First-principles data

With r2SCAN (on a learned potential's structures, which DFT didn't relax again where its forces were small, with any size correction from that potential's own relaxations), we obtain for Ba4CeO8Ti (#65) a migration energy for vacancy-mediated O diffusion along the most favorable pathway of 0.57 eV.
With r2SCAN+U+rVV10 (on a learned potential's structures, which DFT didn't relax again where its forces were small, with any size correction from that potential's own relaxations), we obtain for In2MoO6 (#136) a migration energy for vacancy-mediated O diffusion along the most favorable pathway of 1.34 eV.
With r2SCAN (on a learned potential's structures, which DFT didn't relax again where its forces were small, with any size correction from that potential's own relaxations), we obtain for Ga2O9Y4 (#14) a migration energy for vacancy-mediated O diffusion along the most favorable pathway of 0.94 eV.
With r2SCAN (on a learned potential's structures, which DFT didn't relax again where its forces were small, with any size correction from that potential's own relaxations), we obtain for lanthanum lutetium oxide (#62) a migration energy for vacancy-mediated O diffusion along the most favorable pathway of 0.43 eV.
Calculations on Ca2O8Ti3 (#12) with r2SCAN (on a learned potential's structures, which DFT didn't relax again where its forces were small, with any size correction from that potential's own relaxations) yield a migration energy for vacancy-mediated O diffusion along the most favorable pathway of 0.74 eV.
With r2SCAN (on a learned potential's structures, which DFT didn't relax again where its forces were small, with any size correction from that potential's own relaxations), we obtain for Ca4MnO6 (R-3c) (remark: here with no correction for the supercell's size) a migration energy for vacancy-mediated O diffusion along the most favorable pathway of 0.86 eV.
Calculations on BaGeTeO6 (P312) (ion: O, by: vacancy, directions: 1) with r2SCAN (on a learned potential's structures, which DFT didn't relax again where its forces were small, with any size correction from that potential's own relaxations) yield a migration energy for vacancy-mediated O diffusion along the most favorable pathway of 1.41 eV.
Calculations on O6PbTi2 (#12) with r2SCAN (on a learned potential's structures, which DFT didn't relax again where its forces were small, with any size correction from that potential's own relaxations) yield a migration energy for vacancy-mediated O diffusion along the most favorable pathway of 0.78 eV.
Calculations on Cu2NiSiO5 (C2/m) with r2SCAN+U (on a learned potential's structures, which DFT didn't relax again where its forces were small, with any size correction from that potential's own relaxations) (remark: here with no correction for the supercell's size) yield a migration energy for vacancy-mediated O diffusion along the most favorable pathway of 1.49 eV.
With r2SCAN (on a learned potential's structures, which DFT didn't relax again where its forces were small, with any size correction from that potential's own relaxations), we obtain for Al4Gd4O11 (#6) (remark: here with no correction for the supercell's size) a migration energy for vacancy-mediated O diffusion along the most favorable pathway of 1.52 eV.